First-principles data

compound	case	functional	remark	IR intensity per cell with the field normal to the surface [km/mol]
low-cristobalite SiO2(101) (single-silanol coverage: 4.9 nm⁻²)	band of the antisymmetric Mo-C stretch of C bonded to Mo and O (mixed with the skeletal bend at C bonded to Mo and O; skeletal bend at Mo bonded to five C and O; 3 modes per cell) at the reacting site after the step Mo(CO)6 → Mo(CO)5* + CO, 1.6 nm² cell	rev-vdW-DF2	not checked against measurements; the product may have lower forms; less sure, as it couples to atoms that were held	2.0